Q: What does r2SCAN on r2SCAN+rVV10 geometries give for reacted NMe3 (turned into C3H10N (with H from the slab, with no bond to the surface)) on OH-terminated amorphous SiO2 (4.1 OH nm⁻²) (coverage 0.69 per nm²) (remark: one small patch, and a learned potential made the glass; the surface is metastable, as it has a lower form; other products may be lower)?
A: The adsorbate-induced VL shift vs. the surface before adsorption is -0.23 eV.